Computed values

Formula; System; Method; Signed vertical distance of N above the clean slab's top atoms [Å]; d_min(N–Rh) [Å]; net charge on nitrogen (Bader partitioning) [e]
interstitial nitrogen beneath the stepped Rh(211) surface; 1.4 N atoms/nm², most stable site up to 2.15 Å deep; rev-vdW-DF2; -0.86; 1.82; -0.71